Relaxed structures from a DFT study of a neutral N atom on Si's site in clean Si(001)-2×1, with its top two layers of Ge

They can include metastable forms and reference structures, such as a clean host or a free molecule. Learned potentials proposed many of the starting structures, and made any amorphous part.

A slab (Ge32H32NSi191, net moment 1 μB), relaxed in r2SCAN+rVV10 with the first 64 atoms held:
256
Lattice="15.3748 0 0 0 15.3748 0 0 0 32.5" pbc="T T F"
H 1.133 1.922 6
H 2.711 1.922 6
H 4.977 1.922 6
H 6.554 1.922 6
H 8.82 1.922 6
H 10.398 1.922 6
H 12.664 1.922 6
H 14.242 1.922 6
H 1.133 5.766 6
H 2.711 5.766 6
H 4.977 5.766 6
H 6.554 5.766 6
H 8.82 5.766 6
H 10.398 5.766 6
H 12.664 5.766 6
H 14.242 5.766 6
H 1.133 9.609 6
H 2.711 9.609 6
H 4.977 9.609 6
H 6.554 9.609 6
H 8.82 9.609 6
H 10.398 9.609 6
H 12.664 9.609 6
H 14.242 9.609 6
H 1.133 13.453 6
H 2.711 13.453 6
H 4.977 13.453 6
H 6.554 13.453 6
H 8.82 13.453 6
H 10.398 13.453 6
H 12.664 13.453 6
H 14.242 13.453 6
Si 0 1.922 6.968
Si 3.844 1.922 6.968
Si 7.687 1.922 6.968
Si 11.531 1.922 6.968
Si 0 5.766 6.968
Si 3.844 5.766 6.968
Si 7.687 5.766 6.968
Si 11.531 5.766 6.968
Si 0 9.609 6.968
Si 3.844 9.609 6.968
Si 7.687 9.609 6.968
Si 11.531 9.609 6.968
Si 0 13.453 6.968
Si 3.844 13.453 6.968
Si 7.687 13.453 6.968
Si 11.531 13.453 6.968
Si 0 0 8.327
Si 3.844 0 8.327
Si 7.687 0 8.327
Si 11.531 0 8.327
Si 0 3.844 8.327
Si 3.844 3.844 8.327
Si 7.687 3.844 8.327
Si 11.531 3.844 8.327
Si 0 7.687 8.327
Si 3.844 7.687 8.327
Si 7.687 7.687 8.327
Si 11.531 7.687 8.327
Si 0 11.531 8.327
Si 3.844 11.531 8.327
Si 7.687 11.531 8.327
Si 11.531 11.531 8.327
Si 1.926 0.009 9.688
Si 5.764 0.002 9.684
Si 9.61 0.002 9.679
Si 13.449 0.007 9.691
Si 1.924 3.846 9.682
Si 5.766 3.845 9.684
Si 9.609 3.845 9.679
Si 13.451 3.845 9.687
Si 1.924 7.686 9.682
Si 5.766 7.686 9.684
Si 9.609 7.686 9.679
Si 13.451 7.686 9.687
Si 1.925 11.523 9.687
Si 5.765 11.529 9.684
Si 9.61 11.529 9.679
Si 13.449 11.523 9.691
Si 5.766 1.925 11.044
Si 9.61 1.925 11.034
Si 1.927 5.766 11.04
Si 5.768 5.766 11.044
Si 9.607 5.766 11.034
Si 13.448 5.766 11.048
Si 5.765 9.606 11.044
Si 9.609 9.606 11.034
Si 1.922 13.453 11.031
Si 5.764 13.453 11.039
Si 9.61 13.453 11.029
Si 13.452 13.452 11.04
Si 1.935 1.936 11.052
Si 13.442 1.933 11.057
Si 1.934 9.597 11.051
Si 13.44 9.597 11.059
Si 0.005 1.927 12.396
Si 3.86 1.948 12.425
Si 7.693 1.921 12.391
Si 11.508 1.942 12.419
Si 0.004 5.766 12.393
Si 3.847 5.767 12.404
Si 7.693 5.766 12.398
Si 11.517 5.765 12.403
Si 0.004 9.603 12.397
Si 3.858 9.586 12.423
Si 7.692 9.61 12.391
Si 11.505 9.586 12.422
Si 0.004 13.453 12.391
Si 3.838 13.453 12.39
Si 7.693 13.453 12.387
Si 11.525 13.452 12.391
Si 0.009 0.001 13.746
Si 3.839 0.003 13.746
Si 7.699 -0.002 13.743
Si 11.523 0.002 13.747
Si 7.695 3.84 13.749
Si 0.004 11.529 13.745
Si 3.834 11.529 13.747
Si 7.693 11.532 13.742
Si 11.517 11.528 13.748
Si 0.005 3.849 13.753
Si 3.874 3.881 13.803
Si 11.488 3.874 13.793
Si 0.009 7.681 13.754
Si 3.875 7.654 13.8
Si 7.698 7.692 13.75
Si 11.488 7.654 13.799
Si 1.924 0.002 15.116
Si 5.77 0.001 15.079
Si 9.611 -0.001 15.117
Si 13.453 0.002 15.084
Si 1.925 3.849 15.123
Si 13.443 3.849 15.091
Si 1.931 7.683 15.124
Si 13.447 7.682 15.092
Si 1.917 11.529 15.117
Si 5.764 11.533 15.08
Si 9.602 11.53 15.117
Si 13.448 11.528 15.083
Si 5.828 3.897 15.164
Si 9.551 3.884 15.185
Si 5.829 7.643 15.16
Si 9.552 7.642 15.192
Si 5.77 1.924 16.424
Si 13.449 1.924 16.434
Si 13.402 5.765 16.438
Si 5.773 9.611 16.428
Si 13.449 9.607 16.435
Si 5.763 13.455 16.425
Si 13.451 13.452 16.427
Si 1.921 1.924 16.48
Si 9.604 1.922 16.476
Si 1.962 5.765 16.481
Si 1.921 9.608 16.481
Si 9.603 9.608 16.479
Si 1.919 13.453 16.474
Si 9.608 13.452 16.477
Si 6.031 5.775 16.624
Si 9.35 5.758 16.651
Si 3.871 1.932 17.804
Si 11.551 1.93 17.812
Si 15.348 1.92 17.811
Si 7.66 2.017 17.795
Si 3.96 5.766 17.805
N 7.657 5.765 17.78
Si 11.458 5.761 17.812
Si 15.346 5.766 17.803
Si 7.663 9.511 17.803
Si 3.872 9.607 17.806
Si 11.551 9.605 17.814
Si 15.348 9.605 17.813
Si 11.556 13.448 17.806
Si 3.865 13.452 17.803
Si 7.658 13.456 17.797
Si 15.348 13.454 17.805
Si 7.67 4.122 18.936
Si 7.635 7.414 18.955
Si 7.631 0.044 19.141
Si 7.664 11.493 19.14
Si 3.865 0.005 19.15
Si 11.556 -0.001 19.156
Si 15.347 3.848 19.156
Si 3.89 3.856 19.161
Si 11.58 3.853 19.173
Si 3.864 7.679 19.152
Si 11.554 7.676 19.161
Si 15.321 7.678 19.165
Si 3.894 11.531 19.161
Si 11.584 11.53 19.17
Si 15.349 11.533 19.159
Si 15.321 15.371 19.167
Si 9.559 3.918 20.342
Si 9.543 7.616 20.349
Si 1.909 0.002 20.437
Si 9.585 0.005 20.416
Si 1.93 3.855 20.437
Si 1.907 7.683 20.437
Si 1.934 11.535 20.439
Si 9.613 11.534 20.428
Si 5.842 3.919 20.489
Si 5.793 7.622 20.495
Si 5.749 0.011 20.57
Si 13.477 3.847 20.597
Si 13.432 7.676 20.596
Si 5.796 11.526 20.573
Si 13.478 11.531 20.601
Si 13.43 15.37 20.597
Si 9.546 1.97 21.67
Si 9.549 9.566 21.682
Si 1.909 1.929 21.76
Si 1.918 5.77 21.778
Si 9.612 5.762 21.771
Si 1.912 9.607 21.759
Si 1.926 13.457 21.773
Si 9.602 13.464 21.767
Si 5.8 1.973 21.881
Si 5.762 5.768 21.95
Si 5.798 9.566 21.887
Si 5.774 13.457 21.946
Si 13.446 1.921 21.965
Si 13.456 5.761 21.984
Si 13.458 9.6 21.965
Si 13.461 13.451 21.985
Ge 3.815 2.083 23.243
Ge 11.413 2.062 23.216
Ge 3.816 9.708 23.243
Ge 11.43 9.692 23.223
Ge 0.049 1.791 23.313
Ge 7.736 1.815 23.262
Ge 3.796 5.622 23.306
Ge 11.476 5.598 23.32
Ge 0.059 5.903 23.327
Ge 7.734 5.909 23.301
Ge 0.059 9.475 23.317
Ge 7.735 9.47 23.272
Ge 3.81 13.309 23.296
Ge 11.475 13.308 23.318
Ge 0.072 13.59 23.326
Ge 7.731 13.605 23.309
Ge 2.927 0.014 24.107
Ge 0.983 3.841 24.148
Ge 8.657 3.856 24.137
Ge 2.884 7.68 24.136
Ge 10.535 7.655 24.126
Ge 8.644 11.534 24.101
Ge 10.532 15.373 24.11
Ge 0.995 11.526 24.154
Ge 11 11.467 24.93
Ge 0.564 0.014 24.993
Ge 8.173 0.038 24.968
Ge 3.359 3.824 24.98
Ge 11.023 3.791 24.984
Ge 0.523 7.694 25.009
Ge 8.175 7.7 24.983
Ge 3.385 11.495 24.956

A slab (Ge32H32NSi191, net moment 1 μB), relaxed in r2SCAN+rVV10 with the first 64 atoms held:
256
Lattice="15.3748 0 0 0 15.3748 0 0 0 32.5" pbc="T T F"
H 1.133 1.922 6
H 2.711 1.922 6
H 4.977 1.922 6
H 6.554 1.922 6
H 8.82 1.922 6
H 10.398 1.922 6
H 12.664 1.922 6
H 14.242 1.922 6
H 1.133 5.766 6
H 2.711 5.766 6
H 4.977 5.766 6
H 6.554 5.766 6
H 8.82 5.766 6
H 10.398 5.766 6
H 12.664 5.766 6
H 14.242 5.766 6
H 1.133 9.609 6
H 2.711 9.609 6
H 4.977 9.609 6
H 6.554 9.609 6
H 8.82 9.609 6
H 10.398 9.609 6
H 12.664 9.609 6
H 14.242 9.609 6
H 1.133 13.453 6
H 2.711 13.453 6
H 4.977 13.453 6
H 6.554 13.453 6
H 8.82 13.453 6
H 10.398 13.453 6
H 12.664 13.453 6
H 14.242 13.453 6
Si 0 1.922 6.968
Si 3.844 1.922 6.968
Si 7.687 1.922 6.968
Si 11.531 1.922 6.968
Si 0 5.766 6.968
Si 3.844 5.766 6.968
Si 7.687 5.766 6.968
Si 11.531 5.766 6.968
Si 0 9.609 6.968
Si 3.844 9.609 6.968
Si 7.687 9.609 6.968
Si 11.531 9.609 6.968
Si 0 13.453 6.968
Si 3.844 13.453 6.968
Si 7.687 13.453 6.968
Si 11.531 13.453 6.968
Si 0 0 8.327
Si 3.844 0 8.327
Si 7.687 0 8.327
Si 11.531 0 8.327
Si 0 3.844 8.327
Si 3.844 3.844 8.327
Si 7.687 3.844 8.327
Si 11.531 3.844 8.327
Si 0 7.687 8.327
Si 3.844 7.687 8.327
Si 7.687 7.687 8.327
Si 11.531 7.687 8.327
Si 0 11.531 8.327
Si 3.844 11.531 8.327
Si 7.687 11.531 8.327
Si 11.531 11.531 8.327
Si 1.923 0.005 9.684
Si 13.452 0.005 9.688
Si 1.923 3.85 9.684
Si 5.765 3.846 9.684
Si 9.609 3.846 9.679
Si 13.451 3.85 9.689
Si 1.923 7.689 9.683
Si 5.766 7.688 9.684
Si 9.609 7.688 9.679
Si 13.452 7.689 9.688
Si 1.926 11.519 9.69
Si 5.764 11.529 9.684
Si 9.611 11.529 9.68
Si 13.448 11.52 9.694
Si 5.764 15.373 9.681
Si 9.611 15.373 9.677
Si 1.924 1.932 11.043
Si 5.762 1.921 11.035
Si 9.613 1.921 11.026
Si 1.926 5.774 11.043
Si 5.768 5.768 11.044
Si 9.608 5.768 11.035
Si 5.764 9.607 11.045
Si 9.61 9.607 11.037
Si 1.92 13.451 11.031
Si 5.764 13.452 11.039
Si 9.611 13.452 11.03
Si 13.454 13.451 11.04
Si 13.451 1.931 11.05
Si 13.448 5.773 11.052
Si 1.938 9.594 11.062
Si 13.437 9.595 11.069
Si 0.005 1.939 12.404
Si 3.846 1.933 12.404
Si 7.692 1.911 12.374
Si 11.519 1.933 12.402
Si 0.005 5.777 12.399
Si 3.848 5.774 12.406
Si 7.693 5.765 12.397
Si 11.517 5.774 12.407
Si 0.004 9.609 12.404
Si 3.866 9.579 12.438
Si 7.692 9.614 12.39
Si 11.499 9.581 12.436
Si 3.837 13.449 12.389
Si 11.528 13.45 12.39
Si 0.005 13.459 12.394
Si 7.693 13.45 12.388
Si 0.004 0.01 13.748
Si 3.829 0 13.742
Si 11.524 0.001 13.741
Si 7.698 3.824 13.727
Si 7.693 7.697 13.746
Si 7.698 11.532 13.748
Si 7.693 15.372 13.739
Si 0.01 3.866 13.765
Si 3.851 3.863 13.765
Si 11.515 3.861 13.764
Si 3.892 7.65 13.83
Si 0.005 7.692 13.765
Si 11.465 7.653 13.825
Si 0.01 11.538 13.753
Si 3.841 11.53 13.752
Si 11.521 11.531 13.753
Si 1.917 0.015 15.119
Si 13.449 0.016 15.086
Si 9.586 3.846 15.127
Si 1.936 3.869 15.13
Si 5.797 3.85 15.096
Si 13.446 3.87 15.098
Si 1.932 7.699 15.133
Si 13.436 7.699 15.101
Si 1.926 11.543 15.124
Si 5.77 11.525 15.088
Si 9.609 11.528 15.124
Si 13.453 11.542 15.09
Si 5.759 15.364 15.072
Si 9.61 15.365 15.106
Si 5.859 7.62 15.198
Si 9.513 7.629 15.224
Si 5.765 1.913 16.409
Si 13.45 1.942 16.435
Si 13.448 9.627 16.447
Si 5.762 13.454 16.428
Si 13.448 13.469 16.434
Si 1.923 1.941 16.48
Si 9.609 1.913 16.459
Si 1.992 5.79 16.496
Si 13.379 5.79 16.452
Si 1.926 9.627 16.493
Si 5.777 9.612 16.452
Si 9.597 9.616 16.502
Si 1.919 13.469 16.482
Si 9.608 13.457 16.481
Si 6.101 5.662 16.578
Si 9.279 5.666 16.608
N 7.679 5.361 17.475
Si 3.875 1.946 17.803
Si 11.548 1.948 17.807
Si 7.662 1.989 17.777
Si 15.351 1.95 17.812
Si 4.021 5.791 17.814
Si 11.402 5.789 17.816
Si 15.348 5.795 17.804
Si 3.874 9.631 17.825
Si 11.549 9.633 17.827
Si 15.351 9.635 17.825
Si 7.661 9.696 17.836
Si 3.867 13.478 17.811
Si 7.658 13.513 17.803
Si 11.553 13.479 17.815
Si 15.345 13.47 17.812
Si 7.66 4.113 18.822
Si 7.653 0.071 19.141
Si 3.867 3.881 19.149
Si 3.892 0.029 19.164
Si 11.576 0.032 19.169
Si 15.346 0.022 19.157
Si 11.56 3.881 19.158
Si 15.325 3.882 19.162
Si 3.918 7.713 19.183
Si 11.569 7.711 19.18
Si 15.355 7.709 19.172
Si 3.867 11.563 19.172
Si 7.631 11.617 19.194
Si 11.551 11.565 19.178
Si 15.32 11.56 19.184
Si 7.673 7.893 19.294
Si 9.531 3.996 20.302
Si 1.929 0.022 20.438
Si 9.601 0.07 20.423
Si 1.91 3.884 20.432
Si 5.825 3.996 20.441
Si 1.945 7.705 20.449
Si 9.642 7.778 20.495
Si 1.909 11.56 20.457
Si 9.592 11.609 20.463
Si 13.472 0.034 20.595
Si 5.789 0.068 20.581
Si 13.437 3.888 20.59
Si 13.474 7.714 20.602
Si 5.778 7.783 20.645
Si 5.737 11.603 20.615
Si 13.428 11.568 20.617
Si 1.909 1.957 21.742
Si 9.53 2.053 21.653
Si 1.927 5.789 21.79
Si 9.604 5.828 21.767
Si 1.93 9.634 21.779
Si 9.606 9.711 21.828
Si 1.921 13.485 21.79
Si 9.603 13.541 21.784
Si 5.809 2.057 21.853
Si 13.453 1.966 21.954
Si 5.776 5.829 21.953
Si 13.46 5.799 21.985
Si 13.451 9.64 21.985
Si 5.757 9.704 22.019
Si 5.766 13.531 21.983
Si 13.451 13.5 21.99
Ge 3.819 1.917 23.204
Ge 11.412 1.887 23.192
Ge 0.056 2.091 23.303
Ge 7.731 2.13 23.259
Ge 0.061 5.658 23.333
Ge 7.74 5.681 23.311
Ge 3.812 5.98 23.321
Ge 11.477 5.959 23.312
Ge 3.773 9.575 23.34
Ge 0.06 9.769 23.318
Ge 0.054 13.361 23.337
Ge 7.735 13.365 23.332
Ge 3.795 13.677 23.33
Ge 11.466 13.657 23.316
Ge 11.492 9.541 23.363
Ge 7.735 9.809 23.359
Ge 1 0.051 24.143
Ge 8.645 0.071 24.098
Ge 2.885 3.927 24.132
Ge 10.525 3.915 24.123
Ge 0.982 7.718 24.164
Ge 8.654 7.737 24.156
Ge 2.856 11.633 24.182
Ge 10.581 11.598 24.194
Ge 3.389 0.146 24.95
Ge 11.001 0.136 24.927
Ge 0.525 3.863 25.008
Ge 8.168 3.883 24.991
Ge 11.015 7.731 25.007
Ge 3.349 7.764 25.01
Ge 0.487 11.565 25.011
Ge 8.204 11.6 25.038

A slab (Ge32H32NSi191, net moment 1 μB), relaxed in r2SCAN+rVV10 with the first 64 atoms held:
256
Lattice="15.3748 0 0 0 15.3748 0 0 0 32.5" pbc="T T F"
H 1.133 1.922 6
H 2.711 1.922 6
H 4.977 1.922 6
H 6.554 1.922 6
H 8.82 1.922 6
H 10.398 1.922 6
H 12.664 1.922 6
H 14.242 1.922 6
H 1.133 5.766 6
H 2.711 5.766 6
H 4.977 5.766 6
H 6.554 5.766 6
H 8.82 5.766 6
H 10.398 5.766 6
H 12.664 5.766 6
H 14.242 5.766 6
H 1.133 9.609 6
H 2.711 9.609 6
H 4.977 9.609 6
H 6.554 9.609 6
H 8.82 9.609 6
H 10.398 9.609 6
H 12.664 9.609 6
H 14.242 9.609 6
H 1.133 13.453 6
H 2.711 13.453 6
H 4.977 13.453 6
H 6.554 13.453 6
H 8.82 13.453 6
H 10.398 13.453 6
H 12.664 13.453 6
H 14.242 13.453 6
Si 0 1.922 6.968
Si 3.844 1.922 6.968
Si 7.687 1.922 6.968
Si 11.531 1.922 6.968
Si 0 5.766 6.968
Si 3.844 5.766 6.968
Si 7.687 5.766 6.968
Si 11.531 5.766 6.968
Si 0 9.609 6.968
Si 3.844 9.609 6.968
Si 7.687 9.609 6.968
Si 11.531 9.609 6.968
Si 0 13.453 6.968
Si 3.844 13.453 6.968
Si 7.687 13.453 6.968
Si 11.531 13.453 6.968
Si 0 0 8.327
Si 3.844 0 8.327
Si 7.687 0 8.327
Si 11.531 0 8.327
Si 0 3.844 8.327
Si 3.844 3.844 8.327
Si 7.687 3.844 8.327
Si 11.531 3.844 8.327
Si 0 7.687 8.327
Si 3.844 7.687 8.327
Si 7.687 7.687 8.327
Si 11.531 7.687 8.327
Si 0 11.531 8.327
Si 3.844 11.531 8.327
Si 7.687 11.531 8.327
Si 11.531 11.531 8.327
Si 1.922 0 9.676
Si 5.768 0 9.682
Si 9.607 0 9.677
Si 13.453 0 9.681
Si 1.922 3.843 9.674
Si 13.453 3.843 9.678
Si 5.785 3.876 9.709
Si 9.59 3.875 9.704
Si 1.922 7.687 9.672
Si 5.764 7.688 9.681
Si 9.611 7.687 9.676
Si 13.453 7.687 9.677
Si 1.922 11.531 9.674
Si 5.785 11.5 9.708
Si 9.589 11.499 9.704
Si 13.452 11.532 9.678
Si 1.924 1.923 11.025
Si 5.769 1.932 11.032
Si 9.606 1.932 11.023
Si 13.451 1.923 11.035
Si 1.924 5.767 11.022
Si 13.452 5.766 11.03
Si 1.923 9.608 11.022
Si 13.452 9.608 11.03
Si 5.769 13.443 11.032
Si 9.605 13.442 11.023
Si 1.923 13.452 11.026
Si 13.451 13.452 11.035
Si 5.812 5.818 11.098
Si 9.563 5.817 11.088
Si 5.811 9.558 11.096
Si 9.562 9.556 11.089
Si 0.005 1.922 12.381
Si 3.842 1.925 12.381
Si 11.522 1.925 12.381
Si 7.693 1.969 12.379
Si 0.006 5.765 12.377
Si 3.843 5.772 12.374
Si 11.522 5.771 12.372
Si 0.005 9.609 12.377
Si 3.843 9.603 12.374
Si 11.522 9.604 12.373
Si 7.693 13.405 12.379
Si 0.005 13.452 12.381
Si 3.842 13.45 12.381
Si 11.522 13.45 12.381
Si 7.694 6.023 12.559
Si 7.69 9.352 12.558
Si 0.006 0 13.733
Si 3.835 0 13.732
Si 7.693 0 13.72
Si 11.517 0 13.732
Si 0.011 3.845 13.732
Si 11.518 3.85 13.731
Si 3.846 3.85 13.73
Si 7.698 3.938 13.731
Si 0.006 7.687 13.727
Si 3.934 7.688 13.723
N 7.691 7.687 13.711
Si 11.425 7.687 13.718
Si 7.697 11.436 13.731
Si 0.011 11.529 13.732
Si 3.846 11.525 13.73
Si 11.518 11.525 13.73
Si 6.035 7.689 14.863
Si 9.341 7.684 14.893
Si 1.92 0 15.102
Si 5.769 0 15.062
Si 9.599 -0.001 15.097
Si 13.448 0 15.067
Si 1.93 3.846 15.098
Si 5.779 3.846 15.067
Si 9.602 3.845 15.101
Si 13.452 3.846 15.064
Si 1.967 7.687 15.084
Si 13.404 7.687 15.05
Si 1.93 11.529 15.098
Si 5.778 11.529 15.067
Si 9.602 11.529 15.1
Si 13.451 11.528 15.064
Si 5.83 5.82 16.326
Si 5.828 9.556 16.327
Si 5.773 1.921 16.41
Si 13.45 1.924 16.412
Si 1.932 5.774 16.45
Si 9.545 5.818 16.374
Si 13.444 5.774 16.401
Si 1.931 9.6 16.449
Si 9.544 9.555 16.372
Si 13.443 9.6 16.402
Si 5.772 13.454 16.41
Si 13.45 13.451 16.411
Si 1.925 1.924 16.46
Si 9.602 1.921 16.459
Si 1.925 13.451 16.46
Si 9.602 13.453 16.459
Si 3.912 5.805 17.729
Si 11.512 5.805 17.729
Si 3.91 9.57 17.73
Si 11.511 9.569 17.728
Si 3.876 1.921 17.785
Si 7.662 1.923 17.796
Si 11.549 1.921 17.785
Si 15.35 1.927 17.787
Si 7.661 5.762 17.782
Si 15.35 5.772 17.777
Si 7.66 9.612 17.781
Si 15.35 9.603 17.776
Si 15.35 13.448 17.788
Si 3.876 13.454 17.786
Si 7.662 13.452 17.797
Si 11.549 13.452 17.785
Si 3.902 0 19.148
Si 7.663 0 19.149
Si 11.578 0 19.146
Si 15.351 0 19.136
Si 7.634 3.846 19.149
Si 3.894 3.871 19.099
Si 11.529 3.87 19.099
Si 15.324 3.853 19.138
Si 3.908 7.687 19.136
Si 7.662 7.687 19.134
Si 11.568 7.687 19.134
Si 15.351 7.688 19.136
Si 3.893 11.504 19.099
Si 7.634 11.527 19.149
Si 11.528 11.503 19.099
Si 15.324 11.522 19.138
Si 1.937 0.001 20.415
Si 9.622 0 20.428
Si 9.596 3.849 20.42
Si 1.928 3.861 20.39
Si 1.941 7.688 20.411
Si 9.616 7.687 20.422
Si 1.928 11.515 20.39
Si 9.596 11.525 20.419
Si 13.413 3.86 20.545
Si 13.412 11.513 20.544
Si 5.788 0 20.584
Si 13.472 0 20.569
Si 5.741 3.849 20.574
Si 5.791 7.687 20.579
Si 13.468 7.688 20.562
Si 5.741 11.524 20.574
Si 1.932 1.936 21.729
Si 1.927 5.767 21.744
Si 1.928 9.609 21.744
Si 1.932 13.441 21.728
Si 9.611 1.926 21.753
Si 9.606 5.767 21.757
Si 9.607 9.607 21.757
Si 9.611 13.447 21.753
Si 13.444 1.934 21.929
Si 13.446 5.767 21.942
Si 13.446 9.607 21.942
Si 13.443 13.439 21.929
Si 5.763 1.926 21.956
Si 5.765 5.766 21.959
Si 5.765 9.607 21.959
Si 5.763 13.447 21.955
Ge 3.782 1.79 23.291
Ge 11.48 1.791 23.291
Ge 0.055 2.07 23.259
Ge 7.743 2.06 23.295
Ge 0.053 5.629 23.277
Ge 7.742 5.629 23.301
Ge 3.784 5.899 23.296
Ge 11.475 5.902 23.294
Ge 3.785 9.472 23.298
Ge 11.476 9.473 23.295
Ge 0.054 9.745 23.276
Ge 7.743 9.744 23.302
Ge 0.056 13.303 23.257
Ge 7.743 13.313 23.294
Ge 3.781 13.581 23.288
Ge 11.48 13.583 23.29
Ge 0.953 -0.001 24.095
Ge 8.66 -0.001 24.127
Ge 2.861 3.843 24.131
Ge 10.561 3.844 24.134
Ge 0.966 7.686 24.12
Ge 8.661 7.687 24.138
Ge 2.862 11.528 24.131
Ge 10.561 11.53 24.134
Ge 11.028 -0.001 24.974
Ge 0.491 3.841 24.969
Ge 8.197 3.842 24.989
Ge 3.325 7.685 24.982
Ge 11.028 7.687 24.985
Ge 0.492 11.533 24.968
Ge 8.197 11.532 24.989
Ge 3.309 15.372 24.965
